BaAgAuSnSe4 (space group C2) by r2SCAN+rVV10 → mean force-constant self-term for Ag 63 N/m, mean force-constant self-term for Ba 46 N/m, mean force-constant self-term for Au 99 N/m, mean force-constant self-term for Sn 193 N/m, mean force-constant self-term for Se 107 N/m
Sr(IO3)2·H2O (space group C2/c), electrons by HSE06 + SOC → thermoelectric power at room temperature and a carrier density of 1e+18 cm⁻³ -581 uV/K, thermoelectric power at room temperature and a carrier density of 1e+19 cm⁻³ -384 uV/K, thermoelectric power at room temperature and a carrier density of 1e+20 cm⁻³ -199 uV/K, thermoelectric power at room temperature and a carrier density of 1e+21 cm⁻³ -66 uV/K
MgHg2S3 (space group Cmc21) by r2SCAN+rVV10 and r2SCAN → effective e_33 along the optimum direction 0.60 C/m2, maximum d_33 over all directions 13.8 pC/N, largest shear piezoelectric strain coefficient 27.7 pC/N, magnitude of the hydrostatic piezoelectric coefficient d_h 1.8 pC/N, largest longitudinal piezoelectric voltage constant 98.3 mV m/N, max. thickness-mode k² 2.9 %
β-PrZnPO (space group R-3m) by r2SCAN → centre of the most intense infrared absorption band 341 1/cm, absolute infrared intensity of the most intense band 969 km/mol, total infrared intensity 3311 km/mol, ω_LO,max 525 1/cm